Computed values

Al5Se8 (R-3m) was studied in r2SCAN+rVV10, where its atomic volume equals 21.8 Å³ per atom.